Computed values

α-Al₂O₃, interstitial H adjacent to a N dopant on an O site (Hᵢ–N_O), charge +1, C1 symmetry, local vibrational mode: the 2nd highest of 2, a bend or wag of H across its bond to N
functional: PBEsol at r2SCAN's lattice
harmonic wavenumber: 1145 cm-1